Calculated properties

formula; symmetry; case; method; nearest-neighbour Ir–As distance, charge state +2 [angstrom]; distance of the Ir atom from the lattice site, charge +2 [angstrom]; nearest-neighbour Ir–As distance, charge state +1 [angstrom]; distance of the Ir atom from the lattice site, charge +1 [angstrom]
Al4Sb3As; P-43m; Ir atom occupying an Al lattice site, ordered phase of the alloy; r²SCAN+rVV10; 2.41; 0.11; 2.42; 0.17